Computed values

Task: estimate the PET-OMat-S (machine-learned potential) result for CdAlSbSe [R3m] (-1.2% biaxial strain in the (0001) plane).
Answer: volume 29.4 Å³/atom

Q: What does HSE06 give for Cd2SSe [I-42d]?
A: The volume is 27.2 Å³/atom.

Q: What does r2SCAN give for MgPtPdGa [Pmmm]?
A: The formation energy is -0.76 eV/atom.

Task: estimate the PBEsol0+SOC result for AgPb2Br5 [C2/c] (at 0.5 GPa).
Answer: calculated band gap 3.02 eV

Task: estimate the WC result for NbVAu8 [Cmmm].
Answer: net magnetic moment 0.10 μB/atom

Task: estimate the rVV10 result for BiSbAlS4Cl [Cm].
Answer: bulk modulus 36 GPa

Q: What does PET-OMat-S (machine-learned potential) give for Mg2SSe [P3m1]?
A: The energy relative to the R-3m structure is -11.22 meV/atom.

Q: What does PBEsol give for Mg2SiGeAs4 [I-4] (remark: doubtful)?
A: The mean electron effective mass is 0.11 m_e.

Task: estimate the r2SCAN result for Sn4SiGe5 [R3m].
Answer: lowest optical phonon at the zone centre (negative if imaginary) 32.21 cm⁻¹

Task: estimate the PET-OMat-S (machine-learned potential) result for In5BAs2Sb4 [P3m1].
Answer: volume 31.7 Å³/atom

Q: What does PBEsol give for NaZnAsO4 [I-4]?
A: The static dielectric constant is 7.0.

Q: What does PET-MAD-S 1.6 (machine-learned potential) give for Rb2Li2SeTe [P4mm]?
A: The shear modulus (Hill average) is 13.12 GPa, the Young's modulus (Hill average) is 32.80 GPa, the elastic constant C11 is 42.89 GPa, the elastic constant C12 is 8.82 GPa, the elastic constant C13 is 14.83 GPa and the elastic constant C33 is 33.96 GPa.

Q: What does LDA give for InGaPSb [P3m1] (under biaxial strain of -3% in the (0001) plane, other dimensions fixed)?
A: The calculated band gap is 0.00 eV.

Q: What does PBEsol give for TaVPt6 [Cmmm] (under biaxial strain of +2.4% in the (001) plane, other dimensions fixed) (remark: without LO-TO splitting)?
A: The highest zone-center phonon frequency is 181 cm-1.

Q: What does LAK give for BaSrFeTaO6 [F-43m] (remark: not the ground state)?
A: The mean electron effective mass is 0.80 m_e.

Q: What does r2SCAN+rVV10 give for SnMo2S5Se [Cm] (-2% biaxial strain in the (001) plane) (remark: without LO-TO splitting)?
A: The highest zone-center phonon frequency is 461 cm-1.